Computed values

Calculations on the (110) surface of KO in Cmce (9.6 Å film) with hybrid DFT (HSE06) yield a calculated lowest direct bandgap of 2.426 eV.
With HSE06+D3, we obtain for InAt3 in C2/m a calculated lowest direct bandgap of 1.880 eV and a hole eff. mass (directional harmonic avg.) of 0.996 mₑ.
Calculations on a (11-20) slab of rhombohedral YbCsS2 in R-3m (slab thickness = 7.9 Å) with HSE12s (remark: 4f levels left out) yield a calculated lowest direct bandgap of 3.380 eV.
Calculations on a free-standing 2D crystal of monoclinic PtHfSe2Te2 in Cm (2L) with HSE06+D3(BJ) yield a calculated lowest direct bandgap of 0.914 eV.
With BEEF-vdW, we obtain for a (1 0 0) slab of orthorhombic HgCdSSe in Pmn21 (slab thickness = 8.5 Å) a calculated lowest direct bandgap of 1.243 eV.
Calculations on a (110)-oriented film of Al2PAs (≈8-Å-thick layer) with HISS+SOC yield a calculated lowest direct bandgap of 2.494 eV.
Calculations on a (1 0 0) slab of orthorhombic PtK2As2 in Cmcm (slab thickness = 12.6 Å) with HISS yield a calculated lowest direct bandgap of 0.792 eV.
With hybrid DFT (HSE06), we obtain for monoclinic SnMgGe2O6 in C2/c a calculated lowest direct bandgap of 3.333 eV.